Computed values

We ran r²SCANh on SrHfO3 (Pnma) and found that its ΔE_f is -3.7 eV atom⁻¹. In experiments on it, the formation enthalpy is -426.26 kcal/mol (298 K).

We ran PBE+D3 on CaMg2 (P63/mmc) and found that its ΔE_f is -0.1 eV atom⁻¹. When it is measured, the formation enthalpy is -40.2 kJ/mol (Laves phase, 298 K, Sn solution calorimetry).